Computed values

Within RPBE//r²SCAN+rVV10, the etch step HBr(g) → Br (on 1 Ti) + H (on 1 C) (HBr breaking its H-Br bond) on unpassivated TiC(100) surface (1.21 nm² surface cell) (remark: not checked against measurements) is found to have a reaction energy (from the separated reactants to the product) of -0.74 eV.
A Si atom (bonded to 1 N at 1.72 Å and 3 Si at 2.34 to 2.42 Å; bonded to the added N; 0.7 Å into the Si from the interface) at a Si dangling bond (backed by three Si, a model of the Pb1 centre) with added NH2 (charge 0; 0.6 Å into the amorphous SiO2 from the interface) in a stack of Si(001)–SiO₂ interface was studied in HSE06 (remark: one small model of the interface), where its intrinsic-atomic-orbital (IAO) charge of Si (ground state) equals 0.39 e.
Within r2SCAN, an In atom (bonded to 5 O; 3.22 Å from the defect) at an O vacancy holding one H (charge +1; as H on metal; the missing O was bonded to 3 In and 1 Zn; nearest metals Zn at 1.8 Å, In at 2.2 Å, In at 2.4 Å, In at 2.6 Å and In at 3.2 Å) in amorphous oxide with a metal composition of In:Ga:Zn = 2:1:2 (remark: such values missed their lab check, which had only other elements; a learned potential made the glass; the sign means little, as η is near 1) is found to have a quadrupole coupling C_Q of ¹¹⁵In of -187 MHz and a field-gradient asymmetry η of 0.99.
An O atom (bonded to 1 In and 2 Zn; 3.82 Å from the defect) at an O vacancy holding two H (charge +2; as one H on metal and a hydroxyl; the missing O was bonded to 4 In; nearest metals In at 1.9 Å, In at 2.2 Å, In at 2.3 Å, In at 2.3 Å and Zn at 3.5 Å) in amorphous indium zinc oxide with an atomic In:Zn ratio of 1:1 was studied in HSE06 on r²SCAN geometries (remark: such values missed their lab check; a learned potential made the glass), where its quadrupole coupling C_Q of ¹⁷O equals 3.28 MHz.
Within PBEsol, the Σ3 (110) twist grain boundary in fcc Rh (remark: not checked against measurements; the cut leaves faces that lie above the crystal's plain ones) is found to have a work of separation of 4.73 J/m².
Within r²SCAN+rVV10, a surface O atom (bonded to H and Hf, and to Sn of the adsorbate; donating an H bond to O; 1.7 Å below the adsorbate-free surface's top heavy atom; one of 2 alike) beside reacted Sn(NMe2)4 (turned into C8H25N4Sn (with H from the slab, on Hf and O)) on non-crystalline HfO₂ carrying 6.7 OH per nm² of surface (at a coverage of 0.84/nm²) (remark: one small patch, and a learned potential made the glass; other products may be lower) is found to have a bond length O-H of 0.97 Å, a bond length O-Hf of 2.15 Å, a bond length O-Sn (to the adsorbate) of 2.15 Å and a hydrogen-bond length from H to its acceptor (donated to O) of 2.21 Å.
Within r²SCAN+rVV10//rev-vdW-DF2, a (110)-oriented surface of cobalt monosilicide (space group P2₁3) (outer planes as cut: Co/CoSi/Si/Si at depths of 0.0/0.7/1.2/1.6 Å) (remark: not checked against measurements) is found to have a surface energy of 2.86 J/m2.
Within transition-state theory on optB88-vdW//r²SCAN+rVV10, tricarbonyl(trimethylenemethane)ruthenium adsorbed on a full inhibitor layer of acetylacetone (enol) (bound by Hacac → C5H7O2* + ½ H2; 2.4 per nm²) on clean Pt(111) surface (1.67 nm² supercell) (remark: not checked against measurements; with estimated vibrations) is found to have a Arrhenius activation energy of molecular desorption (250 °C) of 0.68 eV, a log10 of the rate constant of molecular desorption in s⁻¹ (150 °C) of 9.4, a log10 of the rate constant of molecular desorption in s⁻¹ (250 °C) of 11.0 and a log10 of the rate constant of molecular desorption in s⁻¹ (350 °C) of 12.0.